Within RPBE ΔSCF on r²SCAN+rVV10 geometries, a Pt atom (bonded to 4 C, and to 3 Ru of the surface) of intact adsorbed Pt(MeCp)Me3 on bare (0001)-oriented ruthenium surface (coverage 0.99 per nm²) (remark: not checked against measurements; partly dissociated, with a bond stretched by over 18%; at best metastable, as a reacted form is lower; less sure for a transition metal in a compound) is found to have a core-level Pt 4f7/2 binding-energy shift (relative to Pt bonded to 8 C in gaseous Pt(MeCp)Me3, after adding the adsorbate-free surface's work function) of -1.67 eV.
A Pt atom (in a molecule with no bond to the surface; bonded to 8 C) of intact adsorbed Pt(MeCp)Me3 on amorphous Al2O3 with 7.2 OH per nm² (coverage 0.90 per nm²) was studied in HSE06 ΔSCF on r²SCAN+rVV10 geometries (remark: not checked against measurements; one small patch, and a learned potential made the glass; the surface is metastable, as it has a lower form; less sure for a transition metal in a compound), where its core-level Pt 4f7/2 binding-energy shift (relative to Pt bonded to 8 C in gaseous Pt(MeCp)Me3) equals -0.61 eV.